Q: What does r2SCAN give for Ni at the Σ3 (111)[1-10] symmetric tilt grain boundary in bcc Mo (one solute atom per 0.69 nm²) (remark: not checked against measurements)?
A: The free surface segregation energy E_seg (bulk Mo substitutional reference, most stable site on either fracture surface, exothermic negative) is -1.23 eV.